First-principles data

Calculations on C on Si's site with added H near the interface of nitrided SiO2 on 4H-SiC(11-20) (2.3 Å into the 4H-SiC from interface 1) with r2SCAN meta-GGA (remark: one site in one model; the passivant doesn't stay bonded at the defect; not checked against measurements) yield an energy to release H into an interstitial site 6.8 Å into 4H-SiC, Fermi level at the 4H-SiC valence-band maximum of 2.60 eV and an energy gained by moving H from an interstitial site 6.8 Å into 4H-SiC to the bound site, EF at the gap centre of 4H-SiC of 2.60 eV.